DFT results

At the r²SCAN level, the (010) surface plane of VBiO4 (Pbcn) (terminated by 2 O, with Bi beneath) shows a surface energy per unit area of 0.34 J/m². According to r²SCAN, the (0001) surface plane of In3Ni2 (P-3m1) (In-terminated, with Ni beneath) has a surface energy per unit area of 1.21 J/m².